{"compound": "the reaction HI* + O* → OH* + I* on Mo(110) precovered with 10.7 O per nm²", "system": "1.12 nm² cell", "method": "r2SCAN+rVV10//rev-vdW-DF2", "remark": "the same calculation in rev-vdW-DF2 missed its lab check on clean surfaces' barriers; the layer has a lower arrangement that the search missed", "E_act vs. separately adsorbed reactants [eV]": 0.71, "reverse barrier referenced to the products adsorbed separately [eV]": 2.09, "change in apparent activation energy relative to the clean surface, both measured from the gas phase [eV]": 1.19}